Calculated properties

formula; space group; case; functional; remark; equilibrium Ea for Ru-vacancy-assisted diffusion from the ground-state site, Ru-rich [eV]; equilibrium Ea for Al-vacancy-assisted diffusion from the ground-state site, Ru-rich [eV]; equilibrium Ea for Ru-vacancy-assisted diffusion from the ground-state site, Al-rich [eV]; equilibrium Ea for Al-vacancy-assisted diffusion from the ground-state site, Al-rich [eV]
cubic RuAl (ruthenium aluminide); Pm-3m, no. 221; Si solute, rich limits set by the pure elements or spontaneous vacancies, ignoring other compounds; DFT-r2SCAN; "this method missed its lab check; this route is in doubt"; 5.28; 5.61; 1.41; 7.42